{"compound": "a-InGaZnO4", "system": "O atom (bonded to 1 In, 1 Ga and 3 Zn; 3.32 Å from the defect) at an O vacancy (charge +2; the missing O was bonded to 1 Ga and 3 Zn; nearest metals Zn at 2.1 Å, Zn at 2.6 Å, Zn at 2.7 Å, Ga at 2.9 Å and In at 3.5 Å)", "method": "LAK on r²SCAN geometries", "remark": "such values missed their lab check; a learned potential made the glass", "nuclear quadrupole coupling constant C_Q of ¹⁷O [MHz]": -3.44}